Relaxed structures from a DFT study of a recoiling N atom in Si2N2O; sinoite structure, axes c < b < a, bonded to 3 Si, 200-atom cell at 0 K, 26° from pointing at a bonded neighbour, on a line that passes 0.6 Å from the N atom 2.8 Å ahead

They can include metastable forms, forms that only their symmetry keeps from distorting, and reference structures, such as a clean host or a free molecule. Many lattices were held, and may come from another functional. Learned potentials proposed many of the starting structures, and made any amorphous part.

A supercell after a recoil (80 N, 40 O and 80 Si atoms), relaxed in r2SCAN:
200
Lattice="8.8825 -5.4931 9.7056 -13.3237 2.7465 4.8528 0 -10.9861 -9.7056" pbc="T T T"
O -0.005 -9.71 -7.532
Si -1.568 -10.094 -7.292
N -1.938 -10.237 -5.613
N 1.912 -10.201 -5.592
N -2.471 -7.487 -5.633
N -7.016 -9.852 -5.448
O -4.411 -9.268 -5.143
O 0.021 -6.587 -5.137
O -0.015 -12.061 -5.047
Si -2.84 -8.98 -4.864
Si -5.898 -8.716 -4.851
Si -1.544 -6.26 -4.862
Si -1.591 -11.74 -4.837
Si 1.554 -11.708 -4.821
N -2.009 -11.584 -3.175
N -11.427 -8.827 -3.163
N -2.53 -8.825 -3.177
N 2.479 -8.823 -3.167
N -6.301 -8.574 -3.197
N -10.794 -6.085 -3.17
N -1.873 -6.108 -3.181
N -6.931 -5.948 -3.168
N 1.941 -11.565 -3.15
O 4.448 -12.495 -2.667
Si -7.319 -9.84 -2.694
O -0.036 -9.759 -2.714
O -0.016 -4.197 -2.678
O -8.92 -9.586 -2.636
O -4.382 -6.809 -2.633
Si 2.875 -12.801 -2.389
Si -1.607 -10.079 -2.426
Si 1.536 -10.057 -2.417
Si -11.761 -7.307 -2.419
Si -2.846 -7.303 -2.417
Si -5.956 -7.13 -2.398
Si -1.573 -4.586 -2.423
Si -7.333 -4.474 -2.395
N -6.874 -10.265 -1.021
N 6.414 -13.031 -0.819
N -6.37 -7.419 -0.761
N -2.486 -2.013 -0.762
N 2.501 -12.933 -0.71
N -1.944 -10.226 -0.749
N 1.859 -10.181 -0.734
N -2.487 -7.484 -0.747
N 2.511 -7.449 -0.737
N -10.811 -4.714 -0.741
N -6.973 -4.676 -0.724
N -1.943 -4.749 -0.749
N 1.87 -4.706 -0.727
O 4.39 -9.389 -0.306
O -4.441 -9.311 -0.316
O -8.899 -6.571 -0.256
O 0.016 -1.078 -0.287
O 4.41 -14.794 -0.213
O -0.027 -12.096 -0.244
O 0.002 -6.603 -0.215
O -4.454 -3.822 -0.225
Si -6.023 -8.998 -0.128
Si 5.999 -14.51 -0.026
Si -1.6 -11.744 -0.004
Si 1.532 -11.701 0.016
Si -2.88 -8.988 -0.002
Si 2.846 -8.972 0.003
Si -1.568 -6.251 0.016
Si -10.467 -6.227 0.012
Si -7.333 -6.212 -0.004
Si 1.565 -6.227 0.025
Si -11.745 -3.479 0.008
Si -6.018 -3.46 0.046
Si -2.873 -3.51 0.007
Si -1.564 -0.763 -0.025
Si 2.848 -14.442 0.073
N -6.922 -11.591 1.543
N 6.377 -14.367 1.647
N 7.025 -11.658 1.639
N -6.403 -8.868 1.562
N -1.948 -11.591 1.676
N 1.937 -11.519 1.681
N -2.537 -8.85 1.678
N 2.517 -8.792 1.685
N -6.965 -6.108 1.662
N -1.944 -6.099 1.686
N 1.971 -6.055 1.693
N -2.507 -3.36 1.682
N -11.403 -3.329 1.69
N -6.391 -3.345 1.72
N 2.516 -3.312 1.722
N -10.835 -0.595 1.697
N -1.934 -0.62 1.657
N 2.487 -14.282 1.761
N -6.943 -0.568 1.81
O 4.488 -12.47 2.079
O -0.018 -9.704 2.125
O 4.497 -6.974 2.133
O 0.012 -4.241 2.147
O -4.449 -12.49 2.189
O -4.459 -7.005 2.176
O -8.889 -4.254 2.185
O -4.46 -1.513 2.257
Si -2.876 -12.826 2.44
Si 6.042 -12.85 2.393
Si 2.914 -12.727 2.415
Si -7.299 -10.109 2.358
Si -1.575 -10.075 2.418
Si 1.551 -10.005 2.431
Si -6.034 -7.373 2.37
Si -2.886 -7.333 2.434
Si 2.92 -7.284 2.436
Si -10.465 -4.568 2.439
Si -7.322 -4.611 2.436
Si -1.552 -4.588 2.428
Si -11.78 -1.818 2.447
Si -2.877 -1.848 2.434
Si 1.576 -4.555 2.458
Si -6.034 -1.853 2.531
Si -7.327 0.958 2.565
N -6.411 -7.565 4.043
N -2.473 -12.977 4.108
N 2.671 -12.711 4.106
N 6.936 -10.264 4.086
N -1.897 -10.223 4.104
N 1.848 -10.082 4.12
N 6.354 -7.56 4.09
N -2.495 -7.473 4.106
N 2.589 -7.396 4.125
N -6.939 -4.847 4.094
N -1.848 -4.733 4.114
N 1.907 -4.689 4.138
N -2.494 -2.002 4.104
N 2.486 -1.948 4.128
N -10.759 0.742 4.143
N -6.381 -2.148 4.195
O -4.411 -9.356 4.53
O -4.361 -3.963 4.496
O 0.045 -12.079 4.609
O 4.407 -9.387 4.614
O 0.037 -6.627 4.623
O 4.419 -3.765 4.551
Si -5.984 -9.052 4.803
Si -2.856 -8.993 4.847
Si -7.356 -6.356 4.819
Si -5.919 -3.694 4.838
Si -2.83 -3.524 4.843
O -8.941 -1.418 4.77
Si -1.532 -11.737 4.859
Si 1.588 -11.61 4.863
Si 5.984 -9.051 4.857
Si 2.868 -8.921 4.881
Si -1.531 -6.255 4.862
Si 1.591 -6.209 4.89
Si 2.856 -3.455 4.879
Si -10.451 -0.792 4.905
Si -11.736 1.99 4.863
Si -7.397 -1.326 5.329
N -7.049 0.287 5.47
N 6.336 -8.87 6.532
N -2.535 -8.838 6.53
N -7.034 -6.25 6.507
N -1.918 -6.092 6.534
N 6.937 -6.12 6.49
N -6.182 -3.655 6.537
N -2.539 -3.354 6.53
N 2.501 -8.75 6.56
N 1.931 -6.044 6.574
N 2.505 -3.325 6.563
O -4.449 -6.964 7.035
O -4.536 -1.525 6.979
O -0.021 -9.643 7.051
O 4.443 -6.939 7.079
O -0.011 -4.198 7.077
Si -6.084 -2.043 7.17
Si -1.576 -10.055 7.289
Si -6.004 -7.396 7.261
Si -2.876 -7.317 7.282
Si 2.872 -7.261 7.343
Si 6.005 -7.342 7.276
Si -7.296 -4.728 7.259
Si -1.58 -4.572 7.295
Si 1.559 -4.544 7.338
Si -2.954 -1.84 7.271
Si -10.465 0.958 7.311
N 6.901 -4.765 8.9
N -6.472 -2.076 8.852
N -2.496 -7.464 8.958
N 2.513 -7.421 9.027
N -1.951 -4.724 8.968
N 1.912 -4.692 9.027
N -2.568 -1.978 8.952
O -4.47 -3.849 9.44
O 0.007 -6.553 9.54
Si -7.308 -0.741 9.555
Si -1.574 -6.228 9.731
Si -6.053 -3.548 9.667
Si -2.905 -3.499 9.716
Si 1.571 -6.197 9.814
N -2.522 -3.357 11.394
O -0.005 -4.255 11.891
Si -6.03 -1.848 12.074
Si -1.57 -4.586 12.155
